Computed values

Crystal; Case; Theory; Remark; ⁹¹Zr nuclear quadrupole coupling constant (NQCC) [MHz]
m-ZrO2; H interstitial complexed with the H interstitial, charge -1, spin 1/2, about C1 symmetry, nucleus: Zr with 7 O at 2.05 to 2.28 Å, 5.72 Å from the atom with the most spin; r²SCAN on HSE06 geometries; "not checked against measurements; this charge is never the stable one"; -23.6